DFT results

rhombohedral PbCdTe₂ in R3̄m by DFT-PBE → density of electronic states g(E) within roughly 0.2 eV on either side of the Fermi level 0.083 states/eV per atom
Cd3Al in P4/mmm, on the lattice of Ga3Al by DFT (LDA) → density of electronic states g(E) within roughly 0.2 eV on either side of the Fermi level 0.350 states/eV per atom
MnZn3 in Pm-3m by WC (remark: not the ground state) → density of electronic states g(E) within roughly 0.2 eV on either side of the Fermi level 0.545 states/eV per atom, avg. Fermi velocity vF 4.671 10⁵ m/s, near-EF spin polarization -10.59 %, maximum atom-resolved spin moment 2.461 μB [lab value: MnZn3 (α): ordered moment = 2.5 μB (for Mn, neutron diffraction)]
Ta in Im-3m, at 2 GPa by DFT-r2SCAN → density of electronic states g(E) within roughly 0.2 eV on either side of the Fermi level 1.242 states/eV per atom, avg. Fermi velocity vF 6.245 10⁵ m/s, G_VRH 73.37 GPa, polycrystalline Young's modulus (Hill) 197.3 GPa, C11 292.9 GPa, C12 171.1 GPa [lab value: Ta (Im-3m) at ambient pressure: shear modulus = 70 GPa, C11 = 267 GPa (single crystal, 300 K), C12 = 161 GPa (single crystal, 300 K); Ta (body-centered cubic, Im-3m) at ambient pressure: Young's modulus = 186 GPa (298 K)]
rhombohedral LaPt₂Si in R3̄m by r²SCAN+rVV10 → density of electronic states g(E) within roughly 0.2 eV on either side of the Fermi level 0.416 states/eV per atom, avg. Fermi velocity vF 6.585 10⁵ m/s
ZrSeTe, nanosheet, lattice fixed to that of TiSeTe by PBE+SOC → density of electronic states g(E) within roughly 0.2 eV on either side of the Fermi level 0.397 states/eV per atom
Y2CoAg in P4/mmm by DFT-PBEsol (remark: doubtful) → density of electronic states g(E) within roughly 0.2 eV on either side of the Fermi level 0.786 states/eV per atom
monoclinic Nb₄AlN₅ in C2/m, biaxial ε∥ = -3%, (100) plane by LAK → density of electronic states g(E) within roughly 0.2 eV on either side of the Fermi level 0.312 states/eV per atom
orthorhombic BaHfInGe₂ in Cmmm by PW91 → density of electronic states g(E) within roughly 0.2 eV on either side of the Fermi level 0.392 states/eV per atom
hexagonal WN (tungsten mononitride) in P6̄m2, lattice fixed to that of TaN by LAK → density of electronic states g(E) within roughly 0.2 eV on either side of the Fermi level 0.547 states/eV per atom, avg. Fermi velocity vF 6.585 10⁵ m/s
tetragonal Lu₂PN in P4/mmm by optB88-vdW → density of electronic states g(E) within roughly 0.2 eV on either side of the Fermi level 0.070 states/eV per atom
trigonal HfSeTe in P3m1 by LDA (VWN) → density of electronic states g(E) within roughly 0.2 eV on either side of the Fermi level 0.239 states/eV per atom, avg. Fermi velocity vF 4.290 10⁵ m/s
Cd3B2Pb3C2 in P-6m2, at 12 GPa by revPBE → density of electronic states g(E) within roughly 0.2 eV on either side of the Fermi level 0.331 states/eV per atom
TaNbC2 in P3m1, on the lattice of TaNbN2 by rSCAN → density of electronic states g(E) within roughly 0.2 eV on either side of the Fermi level 0.613 states/eV per atom, avg. Fermi velocity vF 4.194 10⁵ m/s
rhombohedral PbZnTe₂ in R3̄m, lattice fixed to that of SnZnTe₂ by DFT-PBEsol → density of electronic states g(E) within roughly 0.2 eV on either side of the Fermi level 0.178 states/eV per atom, avg. Fermi velocity vF 6.173 10⁵ m/s
CuAl2-type Zr₂Fe, +2.25% [001]/[110] shear strain by DFT (LDA) → density of electronic states g(E) within roughly 0.2 eV on either side of the Fermi level 1.006 states/eV per atom, elastic strain energy 0.764 meV atom⁻¹, τ 0.602 GPa
tetragonal Li₂Be₂CTe in P4mm, at 10 gigapascals by PW91 → density of electronic states g(E) within roughly 0.2 eV on either side of the Fermi level 0.172 states/eV per atom
MgSiN2 in P-6m2, on the lattice of MgGeN2 by PBE+D3(BJ) (remark: doubtful) → density of electronic states g(E) within roughly 0.2 eV on either side of the Fermi level 0.038 states/eV per atom
trigonal Ge₂Ga₂Se₅ in P3̄m1 by rSCAN → density of electronic states g(E) within roughly 0.2 eV on either side of the Fermi level 0.143 states/eV per atom
orthorhombic CaCuOS in Cmcm by DFT-PBE → density of electronic states g(E) within roughly 0.2 eV on either side of the Fermi level 0.602 states/eV per atom
orthorhombic HfPtSi₂ in Pmc2₁, biaxial ε∥ = -1.2%, (010) plane by PBE+SOC → density of electronic states g(E) within roughly 0.2 eV on either side of the Fermi level 0.490 states/eV per atom
tetragonal Hf₄NbN₅ in I4/mmm, biaxial ε∥ = +4.5%, (001) plane by DFT-PBEsol → density of electronic states g(E) within roughly 0.2 eV on either side of the Fermi level 0.379 states/eV per atom, elastic strain energy 85.08 meV atom⁻¹, mean biaxial stress (tension positive) 24.17 GPa
tetragonal ZnHgSe₂ in P4/mmm, at 1.5 gigapascals by DFT-PBE → density of electronic states g(E) within roughly 0.2 eV on either side of the Fermi level 0.330 states/eV per atom, avg. Fermi velocity vF 7.135 10⁵ m/s
TiVGe2Si2 in F222, +0.8% uniaxial strain along [100] by DFT-PBE → density of electronic states g(E) within roughly 0.2 eV on either side of the Fermi level 0.371 states/eV per atom, elastic strain energy 0.768 meV atom⁻¹, uniaxial stress (+ tensile, − compressive) 2.083 GPa
tetragonal MnFeCo₂ in P4/mmm by DFT (LDA) → density of electronic states g(E) within roughly 0.2 eV on either side of the Fermi level 0.645 states/eV per atom, avg. Fermi velocity vF 2.729 10⁵ m/s, near-EF spin polarization 54.72 %, maximum atom-resolved spin moment 2.856 μB
tetragonal Cu₂Hg₂N in P4/mmm by DFT-PBE → density of electronic states g(E) within roughly 0.2 eV on either side of the Fermi level 0.361 states/eV per atom
trigonal Mg₃Li₂Au in P3̄m1, +1.5% equibiaxial strain in (101̄0), other strain components zero by DFT-PBEsol → density of electronic states g(E) within roughly 0.2 eV on either side of the Fermi level 0.345 states/eV per atom, elastic strain energy 2.542 meV atom⁻¹, mean biaxial stress (tension positive) 1.652 GPa
monoclinic Au₃In₂ in C2/m, lattice fixed to that of Au₃Cd₂ by DFT-PBEsol → density of electronic states g(E) within roughly 0.2 eV on either side of the Fermi level 0.385 states/eV per atom
MnP-type nickel germanide by DFT-PBEsol → density of electronic states g(E) within roughly 0.2 eV on either side of the Fermi level 0.269 states/eV per atom
tetragonal CuSn₃O₄ in P4mm by DFT-PBEsol → density of electronic states g(E) within roughly 0.2 eV on either side of the Fermi level 0.209 states/eV per atom
trigonal CuSnAl₂S₅ in P3m1, at 4 gigapascals by r²SCAN+rVV10 → density of electronic states g(E) within roughly 0.2 eV on either side of the Fermi level 0.311 states/eV per atom
Ca2WN2 in C2/m by DFT (LDA) → density of electronic states g(E) within roughly 0.2 eV on either side of the Fermi level 0.409 states/eV per atom